Computed values

compound & space group & case & functional & theoretical electronic band gap [eV] \\
\hline
MoNi$_{5}$Al$_{4}$ & P4/mmm & - & hybrid DFT (HSE06) & 0.0 \\
Nb$_{3}$Fe$_{2}$Ni & I4/mmm & at the lattice parameters of Hf$_{3}$Fe$_{2}$Ni & DFT (PBEsol) & 0.0 \\
In5Ga3Te4Se4 & P3m1 & -1.5% biaxial strain in the (0001) plane & HSE06+D3 & 0.9 \\
RbGaAsH & P63mc & on the lattice of RbAlAsH & DFT (PBEsol) & 0.9 \\
W$_{4}$NiGaS$_{8}$ & F$\bar{4}$3m & - & hybrid DFT (HSE06) & 0.0 \\
Mg2PbCl6 & P-31m & - & RS-DDH & 6.2 \\
TiSn$_{2}$NbSe$_{8}$ & P3m1 & - & OFR2 & 0.0 \\
TiVInC & P6$_{3}$mc & - & LDA (VWN) & 0.0 \\
SeO2Cl2 & Fdd2 & at 8 GPa & DD-RSH-CAM & 5.1 \\
SrHg2P2 & P-3m1 & - & hybrid DFT (HSE06) & 0.0 \\
ruthenium(VIII) oxide (RuO$_{4}$) & C2/c & (001)-plane biaxial strain: -1% & GW (G0W0@PBEsol) & 4.7 \\
NbW$_{4}$Mo$_{5}$ & P4/mmm & - & HSE12 & 0.0 \\